Task: estimate the HSE06 result for a Mg dopant on a Ge site (Mg_Ge) in hexagonal germanium dioxide (charge +2, spin 2, about C1 symmetry, nucleus: Ge with 4 O at 1.72 to 1.82 Å, 4.24 Å from the atom with the most spin) (remark: a lower, rearranged state exists; the ground state is unsure).
Answer: quadrupole coupling eQVzz/h of ⁷³Ge -38.7 MHz, field-gradient asymmetry η 0.32, net spin on the atom (in its Voronoi cell) -0.008 electrons, net s spin on the atom (in its PAW sphere) -0.005 electrons, net p spin on the atom (in its PAW sphere) -0.013 electrons and net d spin on the atom (in its PAW sphere) 0.004 electrons